Calculated properties

beta-Si3N4, missing N atom paired with an O-on-N substitution (v_{N}–O_{N}), on the N site with 3 Si neighbours at a mean 1.73 Å and the N site with 3 Si neighbours at a mean 1.74 Å, net spin 0 μB at charge +2 and 1 μB at charge +1, in a metastable form at charge +1 by HISS (remark: one charge is never the lowest (negative U); the pair isn't bound at some charges; such barriers missed their lab check, and real ones can be far lower) -> Marcus barrier for electron capture in charge state +2 0.98 eV, ΔE_b for hole capture, q = +1 (classical, from potential energy curves along the configuration coordinate) 2.14 eV, Marcus barrier for valence-band hole capture by the +1 charge state 1.78 eV
gaseous WO2Cl2, name: dichlorodioxotungsten by binary-encounter-Bethe (BEB) theory on Hartree-Fock orbitals with an ωB97M-V threshold (remark: not checked against measurements) -> total electron ionization cross section at 12 eV 0.0135 Å², total electron ionization cross section at 15 eV 0.495 Å², total electron ionization cross section at 20 eV 2.83 Å²
Si dangling bond (backed by two O and one Si) with Sb in place of the Si near the interface of SiO2 on Si(001) (model 2), 0.9 Å into the amorphous SiO2 from interface 1 by DFT-HSE06 (remark: one site in one model) -> total spin magnetisation in charge state 0 0.00 Bohr magnetons, Sb–O bond length, the shortest bond of the Sb atom, in charge state 0 1.966 Å, IAO charge of the Sb atom, charge state 0 1.13 e
amorphous In-Ga-Zn oxide (In:Ga:Zn = 1:4:1), O atom (neighbours Ga at 1.85 Å (which has 4 O), Ga at 1.98 Å (5 O), In at 2.20 Å (6 O), Zn at 2.24 Å (5 O)), defect-free, quenched sample 3 by LAK ΔSCF on r²SCAN geometries (remark: not checked against measurements; a learned potential made the glass) -> O 1s core-level binding energy shift relative to the O average in the defect-free film 0.47 eV
hexagonal La2O3 in P-3m1, Cr on La's site, net spin 1 μB at charge +4 and 0 μB at charge +3 by DFT-r2SCAN (remark: one charge would lose its carrier to a band; such values missed their lab check) -> accepting-mode phonon energy ħΩ for charge state +4, along the +4/+3 configuration coordinate 16 meV, Franck–Condon energy E_FC in final charge state +3, from the ground-state geometry of initial charge state +4 0.76 eV, Huang–Rhys factor in charge state +3, starting from the geometry of charge state +4 25, accepting-mode phonon energy ħΩ for charge state +3, along the +4/+3 configuration coordinate 23 meV, emission FWHM at 0 K for electron capture in charge state +4 0.42 eV
bilayer of WSSe (S-W-Se from the bottom) on WSSe (Se-W-S from the bottom) with its upper layer shifted 1/6 of the cell's long diagonal from AbA AbA stacking, under a vertical pressure of 1 GPa, sites lettered from the bottom, anions in capitals, AbA BcB is at 1/3 by r²SCAN+rVV10 (remark: not checked against measurements) -> relative stacking enthalpy (AbA BcB set to zero) 65.10 meV per unit cell, vdW gap d_vdW (atomic plane to atomic plane) 3.314 Å, electrostatic potential offset between vacuum plateaus (top minus bottom) -14.3 mV
rhombohedral BaTiO3 in R3m, Ru on Ti's site, with the pure elements as reservoirs by r²SCAN with HSE06 band edges (remark: not checked against measurements) -> defect formation energy at mid-gap 6.64 eV, favored charge state for the Fermi level at the gap center 1 e
α-cristobalite SiO2(101) with a single-silanol density of 4.9 nm⁻², band of the Si-O stretch of OH bonded to Mg and Si (3 modes per cell) at the reacting site after the step Mg-O-H* + HfCl4 → Mg-O-HfCl3* + HCl (earlier: MgCp2 binds at O-H and loses Cp as CpH, then H2O replaces the grafted group's Cp with OH, releasing CpH), 1.6 nm² cell by rev-vdW-DF2 (remark: the product may have lower forms) -> average length of the stretching bonds 1.661 Å